First-principles data

When a 2D slab of GaSb₃Se₄Te₂ [Cm, monoclinic] (2 layers) is calculated with PBE+D3(BJ) (remark: doubtful: the gap is so narrow that the bands may be crossed or inverted), the computed band gap is 0.13 eV.

When an ordered Sn₀.₅Ge₀.₂₅Si₀.₂₅(010) slab [Cm, monoclinic] (11.0 Å film) is calculated with rSCAN, the work function is 4.21 eV.

When B2 MnZn [Pm-3m] is calculated with DFT-PBE, the density of states within about 0.4 eV of the Fermi level is 0.606 states/eV per atom and the largest spin moment on one atom is 3.259 μB. In experiments on Mn0.50Zn0.50 (alloy, β1, CsCl type, Pm-3m), the ordered moment is 3.4 μB (for Mn, canted, total Mn moment, neutron diffraction).

When LaCo3Ni2 [Cmmm] is calculated with MACE-MPA-0 (machine-learned potential), the bulk modulus is 126 GPa.

We ran hybrid DFT (HSE06) on the (001) surface plane of hydrophilite (calcium chloride) (8.2 Å film) and found that its ionization energy is 8.06 eV.

We ran DFT-PBEsol on a neutral Te vacancy in Ga2S2Te [I41md] (30-atom cell) and found that its mean outward shift of the defect site's first shell of neighbours is 0.229 Å and its largest shift of a host atom is 1.388 Å.

We ran PBE+D3 on a sheet of In2Sb2Se3Te3 [Cm] (1 layer) (remark: doubtful) and found that its electron affinity is 4.92 eV.

When a 2D slab of alpha-tin monoxide (2 layers) is calculated with DFT (LDA), the ionization energy is 4.54 eV. In experiments on SnO (P4/nmm), the ionisation energy is 4.65 eV (film, p-type, measured in air, photoelectron spectroscopy in air).

When an InSc₂(10-10) slab [P6₃/mmc, hexagonal] (13.0 Å film) is calculated with DFT-PBEsol, the surface energy is 1.41 J/m2.

We ran LAK on Ge₂Si₂TaW [Cm, monoclinic] (remark: doubtful: it includes the strain energy of another functional's geometry) and found that its formation energy is -0.05 eV/atom.

We ran DFT-PBEsol on an ordered Ta₀.₆Nb₀.₄(001) slab [C2/m, monoclinic] (10.3 Å film) and found that its density of states within about 0.2 eV of the Fermi level is 1.199 states/eV per atom.

We ran DFT-PBE on the (100) surface of D022 TiAl3 [I4/mmm] (3.8 Å film) (remark: doubtful: it includes the strain energy of another functional's geometry) and found that its surface energy is 1.75 J/m2.

When a neutral vacant antimony site (VSb) (next to 4 Ga) in ordered Ga₀.₇₅Al₀.₂₅As₀.₅Sb₀.₅ [R3m, rhombohedral] (32-atom cell, from the pure elements) is calculated with DFT (r2SCAN) (remark: doubtful: it includes the strain energy of another functional's geometry), the formation energy is 3.02 eV.

We ran DFT (r2SCAN) on the (110) surface plane of sinoite (disilicon dinitride oxide) (4.7 Å film) and found that its ionization energy is 7.00 eV.

We ran DFT (r2SCAN) on an ordered Cd₀.₂Hg₀.₈Se₀.₈Te₀.₂(010) slab [Imm2, orthorhombic] (9.0 Å film) and found that its electron affinity is 4.69 eV.

When a gallium antimonide(100) slab [I-4m2, tetragonal] (8.3 Å film) is calculated with DFT (r2SCAN), the density of states within about 0.2 eV of the Fermi level is 0.356 states/eV per atom.

When Heusler Ag₂LiSn is calculated with DFT-PBE (remark: doubtful: it includes the strain energy of another functional's geometry), the formation energy is -0.20 eV/atom.

We ran DFT-PBEsol on CuO₈Rh₄Zn [F-43m, cubic] and found that its density of states within about 0.4 eV of the Fermi level is 0.388 states/eV per atom and its energy of mixing from ZnRh2O4 and CuRh2O4 in the Fd-3m structure is -2.061 meV/atom.

When ordered Mg₀.₇₅Hg₀.₂₅F₂ [P2/m, monoclinic] is calculated with DFT-PBEsol, the volume is 12.2 Å³/atom.

We ran DFT-PBE on the (010) surface of PtPdSi2 [Pmc21] (18.2 Å film) and found that its work function is 4.77 eV.

We ran PET-OMAD-S (machine-learned potential) on ordered Mg₀.₂₅Cd₀.₂₅Zn₀.₅S [P3m1, trigonal] and found that its volume is 21.4 Å³/atom.

When C₂Li₄N₃P [Amm2, orthorhombic] is calculated with HSE06@PBE, the computed band gap is 2.96 eV.

When Au2O3 [Fdd2] is calculated with DFT-PBE, the computed widest gap near the Fermi level is 0.856 eV and the computed gap between filled and empty levels is 0.856 eV.

We ran SCAN on ordered GaTe₀.₅Se₀.₅ [P6₃mc, hexagonal] (remark: doubtful) and found that its mean electron effective mass is 0.13 m_e.

We ran rev-vdW-DF2 on a zirconium atom occupying a tin lattice site (ZrSn) in S₆Sn₂Ti [P-3m1, trigonal] (1 in 8) and found that its substitution energy is -2.94 eV.

When an AsCuK₂(010) slab [Cmcm, orthorhombic] (11.4 Å film) is calculated with PBE+D3 (remark: doubtful: it includes the strain energy of another functional's geometry), the surface energy is 0.91 J/m2.

When aluminum sulfide [R-3c, rhombohedral] is calculated with MACE-MPA-0 (machine-learned potential), the volume is 17.6 Å³/atom.

We ran DFT-PBE on an Au₄LuZr(100) slab [C2/m, monoclinic] (13.3 Å film) and found that its surface energy is 1.35 J/m2.

When a titanium dioxide-II(010) slab [Pbcn, orthorhombic] (11.0 Å film) is calculated with DFT-PBEsol, the surface energy is 1.01 J/m2. As measured, TiO2 (rutile, P42/mnm) has a mean surface energy of 2.2 J/m² (surface enthalpy).

When an AgCuLi₄Sb₂(11-20) slab [R3m, rhombohedral] (6.9 Å film) is calculated with vdW-DF-C09 (remark: doubtful: it includes the strain energy of another functional's geometry), the surface energy is 0.81 J/m2.

We ran DFT (LDA) on a TaW(010) slab [Imma, orthorhombic] (4.6 Å film) and found that its work function is 4.80 eV.

When a 2D slab of S₄VW [C2/m, monoclinic] (4 layers) is calculated with PBE+D3(BJ), the work function is 5.89 eV.